DFT results

formula	symmetry	theory	CBM effective mass [mₑ]
Li<sub>2</sub>HfO<sub>3</sub>	C2/m	r2SCAN+rVV10	0.96